Calculations on Si substituting for Ni at the coincidence interface of NiAl(110) with Ru(0001) (one solute atom per 0.93 nm², matched at 8:15 surface cells, rotated by 30°, Ru strained by -0.2% and -2.2%) with DFT-PBEsol (remark: the same calculation in r2SCAN missed its lab check; an idealized interface, with no sites tried inside the Ru; the conductor would break within itself first) yield a Rice-Wang change in the work of separation per solute atom (negative if embrittling) (solute on the NiAl fracture surface) of 0.58 eV.